Computed values

EAM (force field) run on TiTa (P4/mmm), (110) surface, 8.2 Å film finished: surface energy = 1.92 J/m²
DFT (r2SCAN) run on Li2CrCl4 (C2/c), neutral Cr interstitial, 28-atom cell, from the pure elements (remark: not the ground state) finished: formation energy = 2.20 eV
hybrid DFT (HSE06) run on AgSnBi (F-43m, #216), Ca atom occupying an Ag lattice site, 1 of 8 replaced finished: density of states within about 0.4 eV of the Fermi level = 0.276 states/eV per atom
DFT-PBEsol run on Au2In2SnBi (R3m) (remark: without LO-TO splitting) finished: highest zone-center phonon frequency = 131 cm⁻¹
CAM-B3LYP run on Mg2SbAsSe6 (R3, #146) (remark: doubtful: it includes the strain energy of another functional's geometry) finished: energy of mixing from MgSbSe3 and MgAsSe3 in the R-3 structure = 1.791 meV/atom
hybrid DFT (HSE06) run on Hf6NiTe2 (P31m), P substituting for Te, 1 in 6 finished: substitution energy = -1.27 eV
MS1 run on wolframite-type ScTaO4 (P2/c) finished: formation energy = -3.31 eV per atom
DFT (r2SCAN) run on MnAuAg(110) slab (I4mm, #107), 11.7 Å thick film finished: density of states within about 0.2 eV of the Fermi level = 0.382 states/eV per atom, largest spin moment on one atom = 4.259 μB
hybrid DFT (HSE06) run on L12 Ni3Fe, Be atom occupying a Ni lattice site, 1 of 24 replaced finished: density of states within about 0.4 eV of the Fermi level = 0.214 states/eV per atom, spin polarisation near the Fermi level = 3.21 %, largest spin moment on one atom = 3.505 μB
rMS-RPBEl run on Ge2C (I41/amd), (110) surface, 14.7 Å film (remark: doubtful: it includes the strain energy of another functional's geometry) finished: surface energy = 1.06 J/m²
EAM (force field) run on Ni2CuAl5 (R3m, #160) (remark: doubtful: it relaxed to a cell whose proportions differ from the given one's by over 8%) finished: volume = 14.8 Å³ per atom
DFT (r2SCAN) run on Pd6AlIn (Fm-3m, #225) finished: volume = 15.3 Å³ per atom